DFT results

Task: estimate the DD-PBE0 on HSE06 geometries result for the Si_Ga–V_Ga pair in zinc-blende GaAs (charge 0, spin 1, about C1 symmetry, nucleus: As with 4 Ga at 2.45 to 2.48 Å, 4.02 Å from the atom with the most spin) (remark: the ground state is unsure; the isotropic part lacks core polarization).
Answer: A_iso(⁷⁵As) 11.0 MHz and ⁷⁵As dipolar hyperfine coupling A_dip (A∥ = A_iso + 2A_dip) 8.50 MHz

Q: What does r2SCAN+rVV10 give for the band of the symmetric Mo-Cl stretch of Cl bonded to Mo (one mode per cell) at the reacting site after the step O-MoCl4* + N2H4 → O-MoCl3(NHNH2)* + HCl (earlier: MoCl5 binds at O-H and loses Cl as HCl) on α-cristobalite SiO2(101) with 4.9 single silanols per nm² (1.6 nm² cell) (remark: such values missed their lab check in r2SCAN+rVV10; the product may have lower forms; less sure, as it couples to atoms that were held)?
A: The harmonic frequency ω is 378 1/cm and the ω_harm (D in place of H) is 376 1/cm.

Q: What does collision-limit rate theory on PBE0-D3(BJ)//ωB97X-D3(BJ) give for the vapor-phase conversion of TiH3I and BH3 into TiH4 and BH2I by exchange of ligands (remark: not checked against measurements; no saddle was found, and the real rate may be far lower; the pair may be trapped as a complex)?
A: The log10 of an upper limit on the rate constant (cm³ molecule⁻¹ s⁻¹) at 100 °C in the high-pressure limit is -26.5, the log10 of an upper limit on the rate constant (cm³ molecule⁻¹ s⁻¹) at 200 °C in the high-pressure limit is -22.9, the log10 of an upper limit on the rate constant (cm³ molecule⁻¹ s⁻¹) at 300 °C in the high-pressure limit is -20.5 and the log10 of an upper limit on the rate constant (cm³ molecule⁻¹ s⁻¹) at 400 °C in the high-pressure limit is -18.9.

Task: estimate the PBEsol result for polar orthorhombic (Pca21) Hf0.5Zr0.5O2 with Mg on 6.25% of the cation sites and compensating vacancies on 3.12% of the O sites ((001) film at +2% biaxial strain, one quasi-random Hf15Zr15Mg2O62 cell, uniform polarization reversal through the tetragonal structure) (remark: not checked against measurements; the tetragonal structure is distorted).
Answer: total energy change on polarization reversal with the dopant configuration frozen 2.1 meV per formula unit and c-axis spontaneous polarization, half the polarization change on switching 40.9 μC/cm2